KO3Cl phase II, fixed KO3Br cell by PBE+D3(BJ) => mean electronic relative permittivity 2.417, long-wavelength refractive index (mean over directions) 1.555, birefringence (extraordinary less ordinary index) -0.125 [experimental value: unstrained KO3Cl (P21/m): size of the birefringence = 0.115 (at 589 nm); unstrained KO3Cl (monoclinic, P21/m): refractive index = 1.409 (at 589 nm, lower of two listed indices)]
Ba2ZrTiO6 (P4/mmm) by PET-OMat-S (machine-learned potential) => volume 14 Å³ per atom
FeGeSi (Ima2, orthorhombic), non-spin-polarized by DFT (PBEsol) => lattice constant a 4.920 Å, lattice constant b 5.585 Å, lattice constant c 5.575 Å, density 6.788 g/cm³, mean distance to the nearest neighbour 2.413 Å
cobaltous bromide, isolated sheet, under an in-plane biaxial strain of +1.5% by hybrid DFT (HSE06) => largest spin moment on one atom 2.629 μB